DFT results

Task: estimate the r2SCAN result for Sc3AlO (Cmcm).
Answer: ΔEf -1.5 eV atom⁻¹

Q: What does r2SCAN give for HfCo3Al2 (P4/mmm)?
A: The ΔEf is -0.4 eV atom⁻¹.